PET-OMAD-S (machine-learned potential) run on (010) Zn2BaSb2 surface [Pnma], 9.0 Å thick layer finished: surface energy γ = 0.50 J m⁻²
HSE run on Zn3MgCa2 [P63/mmc], Cu atom occupying a Mg lattice site, on 1 of 6 sublattice sites finished: electronic DOS in a window of about ±0.4 eV centered on the Fermi energy = 0.440 states/eV per atom
HSE run on MoWSSe3, atomically thin sheet finished: a-axis lattice constant = 3.254 angstrom, b-axis length = 5.629 angstrom, thickness between the outermost atoms = 3.360 angstrom
HSE run on (010) Al4GaAsSb4 surface [Imm2], 10.7 Å thick layer finished: mean nearest-neighbour (NN) spacing = 2.576 angstrom, z_max − z_min of the slab's atomic positions = 8.988 angstrom, separation of the closest pair of atoms = 2.498 angstrom